CdZn3Se2Te2 (Cm), +3.6% biaxial strain in the (001) plane
functional: DFT-r2SCAN
strain energy per atom: 16.07 meV per atom
avg. in-plane stress (+ = tension): 2.553 GPa

CrB-type CaSi, -2% [100] uniaxial strain
functional: SevenNet-0 (machine-learned potential)
strain energy per atom: 1.983 meV per atom
applied uniaxial stress (σ > 0 for tension): -1.275 GPa

ZnSnSb2 (#122), +0.75% (110) biaxial strain
functional: GAM
strain energy per atom: 0.715 meV per atom
avg. in-plane stress (+ = tension): 0.517 GPa

Al2NP (#31), +1.5% (001) biaxial strain
functional: PET-OMAD-S (machine-learned potential)
strain energy per atom: 5.476 meV per atom
avg. in-plane stress (+ = tension): 3.933 GPa

CsCl-type RuAl, -3.6% strain along the [001] axis, no transverse cell relaxation
functional: PET-OMAD-S (machine-learned potential)
strain energy per atom: 17.38 meV per atom
applied uniaxial stress (σ > 0 for tension): -12.40 GPa

monoclinic LaNbO4, +2.4% biaxial strain parallel to (001), zero out-of-plane strain
functional: PET-OMAD-S (machine-learned potential)
strain energy per atom: 10.78 meV per atom
avg. in-plane stress (+ = tension): 4.166 GPa

Ga2AlN3 (I-4m2), -1.5% biaxial strain in the (110) plane
functional: mBEEF
strain energy per atom: 5.153 meV per atom
avg. in-plane stress (+ = tension): -5.148 GPa

LaGaSe2 (#4), +3% biaxial strain parallel to (001), zero out-of-plane strain
functional: DFT (LDA)
strain energy per atom: 18.61 meV per atom
avg. in-plane stress (+ = tension): 4.052 GPa

B2NP (#122), -2% [100] uniaxial strain
functional: GFN1-xTB (tight binding)
strain energy per atom: 4.349 meV per atom
applied uniaxial stress (σ > 0 for tension): -7.980 GPa

ZrO2 (P42/nmc), +1% uniaxial strain along [001]
functional: MS-B86bl
strain energy per atom: 0.641 meV per atom
applied uniaxial stress (σ > 0 for tension): 2.242 GPa

ScAl5N6 (#115), -1.6% (110) biaxial strain
functional: DFT-PBEsol
strain energy per atom: 4.468 meV per atom
avg. in-plane stress (+ = tension): -4.062 GPa

Sr2HgO2Cl2 (#12), +1% (001) biaxial strain
functional: DFT-PBEsol
strain energy per atom: 0.353 meV per atom
avg. in-plane stress (+ = tension): 0.252 GPa

CdZnHg2STe3 (#38), -0.8% (001) biaxial strain
functional: DFT-r2SCAN
strain energy per atom: 0.590 meV per atom
avg. in-plane stress (+ = tension): -0.381 GPa

CaSb2SnO6 (#146), [1-100]–[0001] shear strain: +1.5%
functional: DFT-PBEsol
strain energy per atom: 0.228 meV per atom
τ_shear: 0.307 GPa

2H-AlN, [1-100]–[11-20] shear strain: +4.5%
functional: PET-OMat-S (machine-learned potential)
strain energy per atom: 8.333 meV per atom
τ_shear: 5.570 GPa

Rb2HfBr4I2 (C2/m), +1.2% uniaxial strain along [010]
functional: DFT-PBEsol
strain energy per atom: 0.242 meV per atom
applied uniaxial stress (σ > 0 for tension): 0.172 GPa